shorted metal-ferroelectric-metal structure of Pca2_1 Hf0.5Zr0.5O2(001) with Ti-terminated TiN(111) as top and bottom electrodes, abrupt monodomain MFM stack, ordered alloy of 8 cation layers, rs-TiN strained to the ferroelectric's lattice, P with respect to cubic fluorite by PBEsol with a finer k-mesh on r2SCAN+rVV10 geometries (remark: the same calculation in HSE06 missed its lab check; the film became distorted at an interface) -> conduction-band offset from the electrode Fermi level (P away from the interface) 0.70 eV, electron Schottky barrier height with polarization pointing toward the interface 0.44 eV, p-type SBH (polarization away from the interface) 3.31 eV, p-type Schottky barrier with polarisation pointing towards the interface 3.57 eV
gas-phase dissociative electron attachment e⁻ + GeCp(OH) → GeCp⁻ (rearranged) + OH by CCSD(T)//ωB97X-D3(BJ) (remark: not checked against measurements) -> minimum energy thermochemically required for the reaction at 0 K 3.69 eV
gas-phase reaction Fe(thd)2 → Fe(thd) + thd, thd: 2,2,6,6-tetramethyl-3,5-heptanedionato by a collision-limit estimate on ωB97M(2)//PBE0-D3(BJ) (remark: not checked against measurements; a ground state's spin is unsure) -> log10 of an upper bound on the high-pressure rate constant in s⁻¹ at 200 °C -31.1, log10 of an upper bound on the high-pressure rate constant in s⁻¹ at 300 °C -21.8, log10 of an upper bound on the high-pressure rate constant in s⁻¹ at 400 °C -15.3
bare Cu(111), reaction HfCp(NMe2)3 → C11H22HfN3* + H* (by C-H scission; HfCp(NMe2)3 = (cyclopentadienyl)tris(dimethylamido)hafnium) at a full inhibitor layer of 2,2,6,6-tetramethyl-3,5-heptanedione (enol) (bound by Hthd → C11H19O2* + ½ H2; 1.3 per nm²), 1.48 nm² cell, gas at 10 Pa by transition-state theory on optB88-vdW//r2SCAN+rVV10 (remark: not checked against measurements; a product has no bond to the surface, and might desorb; assumes that the H is carried off; the inhibitors move aside, over an unknown barrier; with estimated vibrations) -> log₁₀ of the net reaction rate per surface site (s⁻¹) at 150 °C, side reactions ignored -0.2, log₁₀ of the net reaction rate per surface site (s⁻¹) at 250 °C, side reactions ignored -0.7, log₁₀ of the net reaction rate per surface site (s⁻¹) at 350 °C, side reactions ignored -0.9
SrTiO3 perovskite, (110) film coherently strained to SrIrO3, space group Cc by r2SCAN+rVV10 (remark: not checked against measurements; its symmetry isn't settled) -> normalized projection of the VBM onto O atoms 0.98, fraction of Ti character at the bottom of the conduction band 0.94
monoclinic HfO2 [P21/c], interstitial H next to interstitial O, charge -1, atom: Hf with 8 O at 2.05 to 2.30 Å, 2.2 Å from the defect by HSE06 ΔSCF on r2SCAN geometries (remark: such values missed their lab check, which had only other elements; the frozen core may make Hf's shifts 10 to 20% too large) -> Hf 4f BE shift vs. pristine crystal -0.34 eV
unsupported 2-cation-layer Hf0.5Zr0.5O2 (001) slab cleaved from the monoclinic P21/c phase, alternating Hf/Zr layers, coverage of 2 H2O per 27 Å² surface cell on each side by r2SCAN+rVV10 (remark: not checked against measurements; sensitive to the arrangement of H; the k-mesh can miss a band edge) -> ionisation energy on the higher-vacuum-level side 6.57 eV, IE (lower-E_vac face) 6.32 eV, depth of the conduction band minimum below the higher of the two surface vacuum levels 2.02 eV, EEA on the low-vacuum-level side of the slab 1.78 eV, calculated energy gap (counting any surface states) 4.55 eV
beta-silicon nitride, N-on-Si antisite, charge +2, Cs symmetry, local vibrational mode: the 3rd highest of 4, mostly of atoms other than the defect's N, in a phonon gap by HSE06 at r2SCAN's lattice (remark: its lab check passed, but had no case like this) -> ω_harm 841 cm-1